Co on Zr's site in HfZrO4 in P-1 (an ordered alloy) was studied in r²SCAN with HSE06 band edges (remark: this method missed its lab check on levels), where its zero-phonon transition energy for electron capture by the q = -1 defect equals 2.98 eV, its reorganization energy for electron capture by the q = -1 defect equals 0.83 eV, its avg. phonon energy (e⁻ capture at q = -1) equals 68 meV, its Huang–Rhys factor (lower bound) for electron capture in the -1 charge state equals 12.2, its classical barrier height Eb for radiationless electron capture at defect charge -1 equals 1.39 eV and its luminescence band width at 300 K for capture of an electron by the defect with charge -1 equals 0.60 eV.

Within DD-RSH-CAM, Pd on Cd's site in zinc-blende CdTe in F-43m is found to have a zero-phonon transition energy for electron capture by the q = 0 defect of 1.12 eV, a reorganization energy for electron capture by the q = 0 defect of 0.22 eV, an avg. phonon energy (e⁻ capture at q = 0) of 14 meV, a Huang–Rhys factor (lower bound) for electron capture in the 0 charge state of 15.3, a classical barrier height Eb for radiationless electron capture at defect charge 0 of 0.93 eV and an Eem (radiative e⁻ capture, initial charge 0) of 0.90 eV.

Pd on Al's site in Al8SbAs7 in F-43m (an ordered alloy, on the 16e site with 3 As + 1 Sb neighbours at a mean 2.49 Å) was studied in hybrid DFT (HSE06) (remark: a lower state may be missing), where its ZPL for capture of a valence-band hole (initial charge state -1) equals 0.91 eV, its Franck–Condon shift for hole capture at charge -1 equals 0.20 eV, its average vibrational quantum for hole capture by a center of charge -1 equals 27 meV, its lower bound on the Huang–Rhys factor S for hole capture in charge state -1 equals 7.5, its classical barrier ΔEb for non-radiative hole capture in the -1 charge state equals 0.61 eV and its PL peak position for radiative hole capture by the -1 charge state equals 0.70 eV.

Within DD-RSH-CAM, the Arᵢ defect in rhombohedral yttrium oxide fluoride (remark: a lower state may be missing; the carriers may be the host's own; a charge may not be stable; this method missed its lab check on levels) is found to have a zero-phonon transition energy for electron capture by the q = +1 defect of 6.47 eV, a reorganization energy for electron capture by the q = +1 defect of 1.76 eV, an avg. phonon energy (e⁻ capture at q = +1) of 49 meV, a Huang–Rhys factor (lower bound) for electron capture in the +1 charge state of 35.7, a classical barrier height Eb for radiationless electron capture at defect charge +1 of 3.17 eV and an Eem (radiative e⁻ capture, initial charge +1) of 4.71 eV.

The Pb_Ga defect in GaAl₇N₈ in Cm (ordered phase of the alloy) was studied in DD-RSH-CAM (remark: a charge may not be stable; this method missed its lab check on levels), where its ZPL for capture of a valence-band hole (initial charge state 0) equals 4.12 eV, its Franck–Condon shift for hole capture at charge 0 equals 0.87 eV, its average vibrational quantum for hole capture by a center of charge 0 equals 76 meV, its lower bound on the Huang–Rhys factor S for hole capture in charge state 0 equals 11.5, its classical barrier ΔEb for non-radiative hole capture in the 0 charge state equals 3.03 eV and its PL peak position for radiative hole capture by the 0 charge state equals 3.25 eV.

Within r²SCAN+rVV10 with HSE06 band edges, the Agᵢ defect in diarsenic triselenide in C2/m (remark: a lower state may be missing; this method missed its lab check on levels) is found to have a ZPL for capture of a valence-band hole (initial charge state -3) of 0.57 eV and a Franck–Condon shift for hole capture at charge -3 of 0.14 eV.

Bi on Mo's site in 2H-MoSe2 in P63/mmc was studied in DD-RSH-CAM (remark: not converged with the cell's size; this method missed its lab check on levels), where its zero-phonon transition energy for electron capture by the q = 0 defect equals 0.88 eV, its reorganization energy for electron capture by the q = 0 defect equals 0.03 eV, its Eem (radiative e⁻ capture, initial charge 0) equals 0.85 eV and its luminescence band width at 300 K for capture of an electron by the defect with charge 0 equals 0.09 eV.

The N_O defect in B-diniobium pentoxide (Wyckoff position 8f, coordinated by 2 Nb at 1.94 Å on average) was studied in r²SCAN with HSE06 band edges (remark: this method missed its lab check on levels), where its zero-phonon transition energy for electron capture by the q = 0 defect equals 2.26 eV, its reorganization energy for electron capture by the q = 0 defect equals 0.91 eV, its avg. phonon energy (e⁻ capture at q = 0) equals 65 meV, its Huang–Rhys factor (lower bound) for electron capture in the 0 charge state equals 14.0, its classical barrier height Eb for radiationless electron capture at defect charge 0 equals 0.50 eV and its luminescence band width at 300 K for capture of an electron by the defect with charge 0 equals 0.62 eV.

Within r²SCAN with HSE06 band edges, the Co_Ga defect in alpha-gallium sesquioxide in R3̄c (remark: this method missed its lab check on levels) is found to have a zero-phonon transition energy for electron capture by the q = +1 defect of 3.11 eV, a reorganization energy for electron capture by the q = +1 defect of 0.68 eV, an avg. phonon energy (e⁻ capture at q = +1) of 70 meV, a Huang–Rhys factor (lower bound) for electron capture in the +1 charge state of 9.8, a classical barrier height Eb for radiationless electron capture at defect charge +1 of 2.16 eV and a luminescence band width at 300 K for capture of an electron by the defect with charge +1 of 0.55 eV.

Within DD-RSH-CAM, the Mo_Ti defect in rhombohedral barium metatitanate is found to have a ZPL for capture of a valence-band hole (initial charge state +1) of 2.93 eV, a Franck–Condon shift for hole capture at charge +1 of 1.20 eV, an average vibrational quantum for hole capture by a center of charge +1 of 80 meV, a lower bound on the Huang–Rhys factor S for hole capture in charge state +1 of 15.0, a classical barrier ΔEb for non-radiative hole capture in the +1 charge state of 0.62 eV and a PL peak position for radiative hole capture by the +1 charge state of 1.73 eV.

Within DD-RSH-CAM, the Ti_Zn defect in Zn₄SeS₃ in P4̄3m (ordered phase of the alloy) (remark: this method missed its lab check on levels) is found to have a ZPL for capture of a valence-band hole (initial charge state 0) of 2.02 eV, a Franck–Condon shift for hole capture at charge 0 of 0.36 eV, an average vibrational quantum for hole capture by a center of charge 0 of 36 meV, a lower bound on the Huang–Rhys factor S for hole capture in charge state 0 of 10.1, a classical barrier ΔEb for non-radiative hole capture in the 0 charge state of 1.89 eV and a PL peak position for radiative hole capture by the 0 charge state of 1.66 eV.

The Ti_In defect in InAl₃P₄ in P4̄3m (ordered phase of the alloy) was studied in DD-RSH-CAM (remark: this method missed its lab check on levels), where its zero-phonon transition energy for electron capture by the q = +1 defect equals 1.77 eV, its reorganization energy for electron capture by the q = +1 defect equals 0.26 eV, its avg. phonon energy (e⁻ capture at q = +1) equals 45 meV, its Huang–Rhys factor (lower bound) for electron capture in the +1 charge state equals 5.7, its classical barrier height Eb for radiationless electron capture at defect charge +1 equals 2.25 eV and its Eem (radiative e⁻ capture, initial charge +1) equals 1.52 eV.

Within r²SCAN with HSE06 band edges, the Sn_As defect in luzonite-type Ga₃AlAs₄ (ordered phase of the alloy) (remark: this method missed its lab check on levels) is found to have a zero-phonon transition energy for electron capture by the q = 0 defect of 1.24 eV.

The Y_Si defect in silicon carbodiimide nitride in Aea2 was studied in DD-RSH-CAM (remark: this method missed its lab check on levels), where its zero-phonon transition energy for electron capture by the q = 0 defect equals 5.74 eV, its reorganization energy for electron capture by the q = 0 defect equals 1.33 eV, its avg. phonon energy (e⁻ capture at q = 0) equals 90 meV, its classical barrier height Eb for radiationless electron capture at defect charge 0 equals 3.66 eV, its Eem (radiative e⁻ capture, initial charge 0) equals 4.41 eV and its luminescence band width at 300 K for capture of an electron by the defect with charge 0 equals 0.84 eV.

The Ge_S defect in stibnite diantimony trisulfide (Wyckoff position 4c, coordinated by 3 Sb at an average distance of 2.75 Å) was studied in r²SCAN+rVV10 with HSE06 band edges, where its ZPL for capture of a valence-band hole (initial charge state -2) equals 1.06 eV, its Franck–Condon shift for hole capture at charge -2 equals 0.39 eV, its average vibrational quantum for hole capture by a center of charge -2 equals 18 meV, its lower bound on the Huang–Rhys factor S for hole capture in charge state -2 equals 20.9, its classical barrier ΔEb for non-radiative hole capture in the -2 charge state equals 0.29 eV and its full width at half maximum of the emission band at 300 K for hole capture at charge -2 equals 0.34 eV.

Within DD-RSH-CAM, the Ruᵢ defect in zircon-type ZrSiO₄ (remark: a lower state may be missing; this method missed its lab check on levels) is found to have a ZPL for capture of a valence-band hole (initial charge state +1) of 5.11 eV, a Franck–Condon shift for hole capture at charge +1 of 1.85 eV, an average vibrational quantum for hole capture by a center of charge +1 of 62 meV, a lower bound on the Huang–Rhys factor S for hole capture in charge state +1 of 30.1, a classical barrier ΔEb for non-radiative hole capture in the +1 charge state of 1.43 eV and a PL peak position for radiative hole capture by the +1 charge state of 3.25 eV.